| crystal | symmetry | theory | density [g/cm³] | cohesive energy [eV/atom] | states at Fermi level [per eV per atom] |
|---|---|---|---|---|---|
| Eu₂GaO₄ | I4/mmm | r2SCAN | 8.15 | 5.52 | 1.11 |